Calculated properties

At the LDA level, CsKRb2Zr2F12 (space group P3m1) (remark: doubtful: it includes the strain energy of another functional's geometry) shows a ΔE_mix vs. P-3m1 CsRbZrF6 and P-3m1 KRbZrF6 of 1.976 meV/atom.